First-principles data

| Formula | Functional | Remark | Cahill-Pohl minimum thermal conductivity at 300 K [W/(m K)] | Cahill-Pohl minimum thermal conductivity at high temperature [W/(m K)] | Longitudinal speed of sound [km/s] | Transverse speed of sound [km/s] |
|---|---|---|---|---|---|---|
| amorphous Hf77La18Ba5 oxide | r2SCAN+rVV10 | a learned potential made the glass | 0.81 | 0.89 | 4.48 | 2.31 |
| amorphous InSe (atomic ratio In:Se = 11:89) | r2SCAN+rVV10 | a learned potential made the glass; its conductivities tend to be high | 0.25 | 0.25 | 2.14 | 1.15 |